Computed values

DFT (PBEsol) run on Ni5V (C2/m, No. 12), +1.5% uniaxial strain along [001], other dimensions held (remark: without LO-TO splitting) finished: highest zone-center phonon = 278 cm⁻¹
EAM (force field) run on L10 AuCu (P4/mmm), -1.6% uniaxial strain along [001] (remark: without LO-TO splitting) finished: highest zone-center phonon = 198 cm⁻¹
DFT (r2SCAN) run on Ba6SSeTe4 (C2/m, No. 12) (remark: without LO-TO splitting) finished: highest zone-center phonon = 171 cm⁻¹
DFT (PBEsol) run on Si (C2/m), at 0.5 GPa (remark: without LO-TO splitting) finished: highest zone-center phonon = 536 cm⁻¹; vs experiment: Si (Fd-3m) at ambient pressure: highest zone-centre phonon 520 cm⁻¹ (Raman scattering)
PET-OMat-S (machine-learned potential) run on In4B2As3Sb3 (P3m1) (remark: without LO-TO splitting) finished: highest zone-center phonon = 558 cm⁻¹
SevenNet-l3i5 (machine-learned potential) run on CuZn5 (R32, No. 155) (remark: doubtful: it relaxed to a cell whose proportions differ from the given one's by over 8%; without LO-TO splitting) finished: highest zone-center phonon = 174 cm⁻¹
DFT (r2SCAN) run on PtV8 (I4/mmm, No. 139) (remark: without LO-TO splitting) finished: highest zone-center phonon = 346 cm⁻¹
MACE-MPA-0 (machine-learned potential) run on CTiY (P4/nmm, No. 129) (remark: without LO-TO splitting) finished: highest zone-center phonon = 578 cm⁻¹